Calculations on orthorhombic NiCu (No. 59) with r²SCAN yield a net magnetization of 0.23 Bohr magnetons per atom. With r²SCAN, we obtain for tetragonal Ca2Rh4ZnGe3 (No. 115) an atomic volume of 17.7 A^3/atom. With r²SCAN, we obtain for tetragonal Ta4CoAs (No. 97) a plasma frequency ω_p of 1.65 eV, an rms Fermi velocity ⟨v_F²⟩^(1/2) of 2.48 ×10⁵ m/s, a ρ_0 × λ of 50.3 ×10⁻¹⁶ Ω m², a lowest free-carrier plasma energy of 1.50 eV, a ħω_p (max) of 1.91 eV and a ρ_0λ along the best axis of 41.3 ×10⁻¹⁶ Ω m². Calculations on rhombohedral BaGeF6 (No. 166) with r2SCAN + spin-orbit coupling yield a r2SCAN gap with SOC of 7.07 eV.